Task: estimate the rVV10 result for nickel gallium oxide [P-3m1, #164].
Answer: ΔE_f -1.58 eV/atom

Task: estimate the PBEsol result for PbZnNa2SeS3 [Cm, #8] (remark: without LO-TO splitting).
Answer: top zone-centre optical mode 286 cm-1

Q: What does HSE06 give for Ga2Ir [Immm, #71]?
A: The mean density of states in a window of roughly ±0.4 eV centred on E_F is 0.360 states/eV per atom and the frequency of the highest optical mode at Γ in the computed cell is 215.9 cm-1.

Task: estimate the LAK result for cubic FeBaO3 [Pm-3m, #221] ((111) biaxial strain, ε_∥ = +2.4%, ε_⊥ = 0).
Answer: mean density of states in a window of roughly ±0.2 eV centred on E_F 0.295 states/eV per atom, spin polarisation near the Fermi level -6.24 %, largest on-site spin moment 3.692 Bohr magnetons, elastic strain energy 13.66 meV/atom and avg. in-plane stress (+ = tension) 7.457 GPa